{"compound": "clean a-InGaZnO4 slab", "system": "surface Ga atom (bonded to H and 3 O; 1.9 Å below the adsorbate-free surface's top heavy atom) beside reacted SiH3(NMe2) (split into C2H8NSi (on O and Zn) and H (on Ga)), coverage 0.86 per nm²", "method": "r²SCAN ΔSCF on r²SCAN+rVV10 geometries", "remark": "its lab check passed, but had no case like this; one small patch, and a learned potential made the glass; other products may be lower", "E_B(Ga 2p3/2) − E_B(substrate Ga 2p3/2) [eV]": -0.05, "initial-state contribution to the substrate-referenced gallium 2p3/2 binding-energy shift [eV]": -0.12, "final-state contribution to the Ga 2p3/2 core-level shift relative to the substrate peak [eV]": 0.07}
{"compound": "bare GaN(10-10)", "system": "surface Ga atom (bonded to 3 N, and to O of the adsorbate; 0.1 Å below the adsorbate-free surface's top heavy atom) beside reacted MoO2Cl2 (split into ClMoO2 (on Ga and N) and Cl (on Ga)), coverage 1.01 per nm²", "method": "PBEsol ΔSCF on r²SCAN+rVV10 geometries", "remark": "its lab check passed, but had no case like this; other products may be lower", "E_B(Ga 2p3/2) − E_B(substrate Ga 2p3/2) [eV]": 0.23}
{"compound": "a-SiO2 (4.1 Si-CH3/nm²)", "system": "Ga atom (in C2H6Ga; bonded to 2 C, and to O of the surface) of reacted GaMe3 (split into C2H6Ga (on O) and CH3 (on Si)), coverage 0.69 per nm²", "method": "HSE06 ΔSCF on r²SCAN+rVV10 geometries", "remark": "not checked against measurements; one small patch, and a learned potential made the glass; other products may be lower", "chemical shift of the Ga 2p3/2 binding energy referenced to Ga bonded to 3 C in trimethylgallium (TMG) vapor [eV]": 0.05}